DFT results

## gaseous Y(OH)(OEt)2, name: diethoxo(hydroxo)yttrium
ωB97M-V//ωB97X-D3(BJ) results
O 2p weight in the hole orbital created by vertical ionization: 73 %
H 1s weight in the hole orbital created by vertical ionization: 14 %
C 2p weight in the hole orbital created by vertical ionization: 9 %
√⟨r²⟩ of the orbital emptied upon vertical ionization: 1.9 angstrom